Simulation summary

r²SCAN predicts that CuPtAsS2 (space group Cmc21) has an As 4p PDOS per atom integrated over occupied states of 3.2, a centre of gravity of the occupied As 4p states with respect to the Fermi energy of -5.15 eV, a S 3p PDOS per atom integrated over occupied states of 4.6 and a centre of gravity of the occupied S 3p states with respect to the Fermi energy of -4.47 eV.
r2SCAN+U+rVV10 predicts that monoclinic Br5 Ca1 K1 Mn1 (space group C2/c) has a K 3p PDOS per atom integrated over occupied states of 6.0, a normalized first moment of the occupied K 3p projected density of states about the VBM of -12.04 eV, a Mn 3d PDOS per atom integrated over occupied states of 5.2, a normalized first moment of the occupied Mn 3d projected density of states about the VBM of -2.78 eV, a Br 4p PDOS per atom integrated over occupied states of 5.7 and a normalized first moment of the occupied Br 4p projected density of states about the VBM of -1.33 eV.
r²SCAN predicts that tetragonal B14 Co1 Y4 (space group P4/mnc) has an Y 4d PDOS per atom integrated over occupied states of 1.9, a centre of gravity of the occupied Y 4d states with respect to the Fermi energy of -3.81 eV, a Co 3d PDOS per atom integrated over occupied states of 7.8, a centre of gravity of the occupied Co 3d states with respect to the Fermi energy of -2.31 eV, a B 2p PDOS per atom integrated over occupied states of 2.5 and a centre of gravity of the occupied B 2p states with respect to the Fermi energy of -4.67 eV.
r2SCAN+rVV10 predicts that monoclinic C5H5N5 (space group P2_1/c) has a C 2p PDOS per atom integrated over occupied states of 2.7, a normalized first moment of the occupied C 2p projected density of states about the VBM of -5.24 eV, a H 1s PDOS per atom integrated over occupied states of 0.7, a normalized first moment of the occupied H 1s projected density of states about the VBM of -6.89 eV, a N 2p PDOS per atom integrated over occupied states of 3.3 and a normalized first moment of the occupied N 2p projected density of states about the VBM of -4.62 eV.
r2SCAN+rVV10 gives orthorhombic La3 P1 Te2 (space group Immm) a La 5d PDOS per atom integrated over occupied states of 2.1, a La 4f PDOS per atom integrated over occupied states of 0.2, a centre of gravity of the occupied La 4f states with respect to the Fermi energy of -2.28 eV, a P 3p PDOS per atom integrated over occupied states of 3.8, a centre of gravity of the occupied P 3p states with respect to the Fermi energy of -2.72 eV and a Te 5s PDOS per atom integrated over occupied states of 1.6.
r²SCAN gives monoclinic Li1 Na3 O6 Te1 Zn1 (space group C2) a Zn 3d PDOS per atom integrated over occupied states of 9.9, a normalized first moment of the occupied Zn 3d projected density of states about the VBM of -4.04 eV, a Te 5s PDOS per atom integrated over occupied states of 0.7, a normalized first moment of the occupied Te 5s projected density of states about the VBM of -8.98 eV, a Te 5p PDOS per atom integrated over occupied states of 1.3 and a normalized first moment of the occupied Te 5p projected density of states about the VBM of -5.01 eV.
r2SCAN+U gives orthorhombic Ba1 Fe4 O8 Sr1 (space group Cmc2_1) a Ba 5p PDOS per atom integrated over occupied states of 5.9, a normalized first moment of the occupied Ba 5p projected density of states about the VBM of -10.45 eV, a Fe 3d PDOS per atom integrated over occupied states of 5.8, a normalized first moment of the occupied Fe 3d projected density of states about the VBM of -4.59 eV, an O 2p PDOS per atom integrated over occupied states of 5.2 and a normalized first moment of the occupied O 2p projected density of states about the VBM of -2.10 eV.
r2SCAN+rVV10 gives monoclinic C4H14F6N2O6P2U2 (space group P2_1/c) an O 2p PDOS per atom integrated over occupied states of 4.9, a normalized first moment of the occupied O 2p projected density of states about the VBM of -4.85 eV, a F 2p PDOS per atom integrated over occupied states of 5.5 and a normalized first moment of the occupied F 2p projected density of states about the VBM of -5.13 eV.